DFT results

* Zn2Ni3Zr(10-10) slab (No. 164), 3.6 Å thin film: r2SCAN+rVV10 average DOS within approximately ±0.2 eV of the Fermi level 0.404 states/eV per atom
* Mg2AuSn (P4/mmm), (110) surface, 9.2 Å film: HSE06 hybrid DFT (remark: doubtful) average DOS within approximately ±0.2 eV of the Fermi level 0.329 states/eV per atom
* Fe5Ni, (010) film, about 15 Å thick ({110} on the underlying cubic axes): HSE06 hybrid DFT (remark: not the ground state; doubtful: the result may owe much to the strain of another method's geometry) average DOS within approximately ±0.2 eV of the Fermi level 0.323 states/eV per atom, spin polarisation in the vicinity of the Fermi level -34.33 %, largest on-site spin moment 3.276 Bohr magnetons
* Ga2Ni8Sb(001) slab (No. 12), 10.9 Å thin film: r2SCAN meta-GGA average DOS within approximately ±0.2 eV of the Fermi level 0.871 states/eV per atom
* Sc2Sb (No. 129): HISS+SOC average DOS within approximately ±0.2 eV of the Fermi level 0.697 states/eV per atom
* ZrScMg(100) slab (No. 129), 8.0 Å thin film: TASK average DOS within approximately ±0.2 eV of the Fermi level 1.033 states/eV per atom
* PtSi, (101) film, about 8 Å thick, with Pd for the outermost Pt: r2SCAN meta-GGA average DOS within approximately ±0.2 eV of the Fermi level 0.428 states/eV per atom
* Au3Lu, film, in (100) orientation,, film thickness ~7 Å: DFT (PBEsol) (remark: doubtful) average DOS within approximately ±0.2 eV of the Fermi level 0.367 states/eV per atom
* Ni3Pt2(101) slab (No. 139), 10.6 Å thin film: DFT (PBEsol) average DOS within approximately ±0.2 eV of the Fermi level 1.675 states/eV per atom, spin polarisation in the vicinity of the Fermi level -58.81 %, largest on-site spin moment 0.876 Bohr magnetons
* plutonium sesquioxide (No. 164): LDA+U (remark: doubtful) average DOS within approximately ±0.2 eV of the Fermi level 0.850 states/eV per atom, spin polarisation in the vicinity of the Fermi level 100 %
* Sn2Au2CaSr(11-20) slab (No. 164), 4.8 Å thin film: DFT-LDA average DOS within approximately ±0.2 eV of the Fermi level 0.465 states/eV per atom
* WSc(101) slab (No. 129), 11.8 Å thin film: r2SCAN meta-GGA average DOS within approximately ±0.2 eV of the Fermi level 1.123 states/eV per atom
* La3P2(11-20) slab (No. 166), 4.1 Å thin film: r2SCAN meta-GGA average DOS within approximately ±0.2 eV of the Fermi level 1.157 states/eV per atom
* Al5CuIr4(110) slab (No. 123), 4.2 Å thin film: DFT (PBEsol) average DOS within approximately ±0.2 eV of the Fermi level 0.572 states/eV per atom
* Sn4CaSe6, film, in (100) orientation,, ca. 9 Å thick, in the ordered crystal's own setting, outermost Se sites occupied by Te: rev-vdW-DF2 average DOS within approximately ±0.2 eV of the Fermi level 0.369 states/eV per atom
* NiRuMo(010) slab (No. 11), 6.3 Å thin film: DFT (PBEsol) average DOS within approximately ±0.2 eV of the Fermi level 1.318 states/eV per atom
* Sn2Zn2Sr(010) slab (No. 11), 4.5 Å thin film: v2-sregTM (remark: doubtful) average DOS within approximately ±0.2 eV of the Fermi level 0.245 states/eV per atom
* MnSc2Mg (No. 123): r2SCAN meta-GGA average DOS within approximately ±0.2 eV of the Fermi level 0.965 states/eV per atom, average electron speed at the Fermi level 2.571 10⁵ m/s, spin polarisation in the vicinity of the Fermi level -42.29 %, largest on-site spin moment 2.795 Bohr magnetons
* Ba3Pt7Ga2 (C2/m), (100) surface, 4.6 Å film: DFT (PBEsol) average DOS within approximately ±0.2 eV of the Fermi level 0.388 states/eV per atom
* Cu2Ag3 (No. 139): DFT-LDA average DOS within approximately ±0.2 eV of the Fermi level 0.287 states/eV per atom
* AlZnCuPd, film, in (110) orientation,, ~11 Å thick, outermost Al replaced by Sn: r2SCAN meta-GGA average DOS within approximately ±0.2 eV of the Fermi level 0.284 states/eV per atom
* NbWMo (C2/m), (110) surface, 7.8 Å film: r2SCAN+SOC average DOS within approximately ±0.2 eV of the Fermi level 0.819 states/eV per atom
* Co6Nb2Ta5(10-11) slab (No. 166), 4.2 Å thin film: HSE03 average DOS within approximately ±0.2 eV of the Fermi level 0.774 states/eV per atom, spin polarisation in the vicinity of the Fermi level -22.53 %, largest on-site spin moment 1.825 Bohr magnetons
* AlCu4(0001) slab (No. 164), 20.3 Å thin film: DFT-LDA average DOS within approximately ±0.2 eV of the Fermi level 0.363 states/eV per atom
* Rh2Pt (I4/mmm), (001) surface, 11.5 Å film: DFT (PBEsol) average DOS within approximately ±0.2 eV of the Fermi level 1.770 states/eV per atom
* IrNb8 (No. 139): r2SCAN meta-GGA average DOS within approximately ±0.2 eV of the Fermi level 0.807 states/eV per atom
* Ca5Au4Ge (P4/mmm): DFT (PBEsol) average DOS within approximately ±0.2 eV of the Fermi level 0.568 states/eV per atom
* Sc3AsTe(010) slab (No. 11), 7.9 Å thin film: HSE06 hybrid DFT average DOS within approximately ±0.2 eV of the Fermi level 0.445 states/eV per atom
* Ta5Pd (Cmmm), (100) surface, 9.2 Å film: DFT (PBEsol) average DOS within approximately ±0.2 eV of the Fermi level 1.100 states/eV per atom
* fluorite-type nickel disilicide(311) slab, 4.9 Å thin film: DFT (PBEsol) average DOS within approximately ±0.2 eV of the Fermi level 0.434 states/eV per atom
* SrScSn (P4/nmm): MS1 average DOS within approximately ±0.2 eV of the Fermi level 1.361 states/eV per atom
* TiHfSi, film, in (101) orientation,, slab thickness of about 10 Å, surface indexed in the ordered cell: r2SCAN meta-GGA average DOS within approximately ±0.2 eV of the Fermi level 1.058 states/eV per atom